4H-SiC, magnesium substituting for silicon (Mg_Si), 4H polytype, charge -1, spin 1/2, on the quasi-cubic site of Si, about Cs symmetry, nucleus: C with 3 Si at 1.85 to 1.86 Å and 1 Mg at 2.18 Å, with the most spin
functional: r2SCAN on HSE06 geometries
remark: in a test radical the isotropic part was over 25% off the all-electron value
A_iso(¹³C): 72.0 MHz
¹³C anisotropic hyperfine parameter b (A∥ = a + 2b): 45.9 MHz